Simulation summary

Formula & Symmetry & Method & Compression modulus [GPa] \\
\hline
NdFe4B4 & P4_2/n & r2SCAN & 158 \\
1T-Li2MnO2 & - & r²SCAN+U & 115 \\
BiAlTeO6 & P312 & r2SCAN & 156 \\
ordered MgTe0.2Se0.8 & I-4m2 & r²SCAN+rVV10 & 48 \\